DFT results

* bare Cu(111), surface Cu atom (bonded to 9 Cu, and to C of the adsorbate; 0.1 Å above the adsorbate-free surface's top heavy atom; one of 2 alike) beside intact adsorbed W(CO)6, coverage 1.14 per nm²: r2SCAN+rVV10 (remark: at best metastable, as a reacted form is lower) shortest bond length Cu-Cu 2.53 Å, longest bond length Cu-Cu 2.59 Å, bond length Cu-C (to the adsorbate) 1.97 Å